First-principles data

[r²SCAN+rVV10] Pm6CoCl10 (P-1): net moment without 4f moments = 0.00 μB per formula unit
[r²SCAN] Na2Al2SnO6 (P-31m): energy above hull = 57 meV/atom, cohesive energy = 5.19 eV/atom, density = 4.19 g/cm³, formation energy with spin-orbit coupling = -2.497 eV/atom
[r²SCAN] K2CrH5 (P4/mmm): calculated least direct gap = 2.80 eV
[r²SCAN+rVV10] tantalum iridium sulfide (TaIrS₄) (Pmn2₁): electrons per atom (filled shells, Ir 5d) = 7.4, band centre from the valence band top (filled shells, Ir 5d) = -3.43 eV, electrons per atom (filled shells, Ta 5d) = 3.7, electrons per atom (filled shells, S 3p) = 4.4, band centre from the valence band top (filled shells, S 3p) = -3.45 eV